compound	symmetry	system	theory	remark	ionisation energy [eV]
barium trisulfide	Aea2, No. 41	(100) surface plane, film 6.8 angstroms in thickness	PBEsol	-	4.5
Bi5SbS4Te5	Cm, No. 8	freestanding sheet, layer count 2	LDA	-	5.7
CuSrSeF	P4/nmm, No. 129	(100) surface plane, film 4.0 angstroms in thickness	HSE06	-	4.5
SrZrPI	R3m	(11-20) surface, 4.0 Å film	HSE06	doubtful: this k-mesh is coarse for a metal	2.8
strontium calcium iodide Sr2CaI6	-	neutral V_I (next to 3 Sr) in a sheet, calculated in a cell of 45 atoms	HSE06	doubtful	4.2
ordered Hg0.2Zn0.8S0.2Te0.8	R3m, No. 160	(11-20) surface plane, film 6.4 angstroms in thickness	HSE06	-	5.8
Ga2CaSiN4	I-42m, No. 121	(100) surface plane, film 12.3 angstroms in thickness	HISS+SOC	-	6.5
caesium tribromide	Pnma, No. 62	(010) surface plane, film 13.1 angstroms in thickness	r2SCAN+SOC	-	6.2
Nb3VN4	P3m1	(11-20) surface, 6.2 Å film	HSE06	-	4.2
InCdPSe	-	thin (11-20)-oriented layer, approximately 8 Å thick, indexed in the ordered unit cell, with As on the outermost P sites	optB86b-vdW	-	5.4
TlNO2	P3121	(10-10) surface, 11.1 Å film	r2SCAN+rVV10	-	5.5
Al3Cu2CoZrHf2	Amm2, No. 38	(110) surface plane, film 3.7 angstroms in thickness	r2SCAN+rVV10	-	4.1
beryllium silver tin sulfide BeAg2SnS4	I-4, No. 82	(100) surface plane, film 11.3 angstroms in thickness	r2SCAN+D3(BJ)	-	5.6
AlZnNO	Pca21, No. 29	(100) surface plane, film 8.2 angstroms in thickness	r2SCAN	-	5.7
thallium selenide Tl2Se5	-	thin (010)-oriented layer, roughly 12 Å in thickness, outermost Se sites occupied by Te	HSE06	-	4.8
SrHfP2	R3m	(11-20) surface, 5.7 Å film	r2SCAN+SOC	-	3.6
ScPoBr	Pmmn, No. 59	freestanding sheet, 1-layer	r2SCAN+D3(BJ)-ATM	-	4.9
platinum palladium selenide PtPd3Se8	C2/m, No. 12	freestanding sheet, 1-layer	rVV10	-	5.6
Al3PAs2	P63mc	(10-10) surface, 6.9 Å film	r2SCAN	-	5.7
indium aluminum antimonide InAl2Sb3	C2, No. 5	(100) surface plane, film 13.3 angstroms in thickness	MS-PBEl	-	4.8
ordered In0.6Ga0.4P0.4Sb0.6	R3m, No. 160	(11-20) surface plane, film 6.5 angstroms in thickness	PBEsol	-	4.9
ordered AgCl0.5Br0.5	Fmm2, No. 42	(100) surface plane, film 16.8 angstroms in thickness	mTASK	-	6.0
magnesium lutetium titanium oxide MgLu2TiO6	P21/c, No. 14	(010) surface plane, film 8.3 angstroms in thickness	HSE06	-	7.0
Sr2CoWO6	I4/m	(100) surface, 8.3 Å film	HSE06	not the ground state; doubtful: this k-mesh is coarse for a metal	5.4